Ca2Li5Al2 (P4/mmm) by PET-OMAD-S (machine-learned potential) -> shear modulus (Hill average) 9.94 GPa, Young's modulus (Hill average) 26.05 GPa, elastic constant C11 57.53 GPa, elastic constant C12 -2.42 GPa, elastic constant C13 16.63 GPa, elastic constant C33 31.04 GPa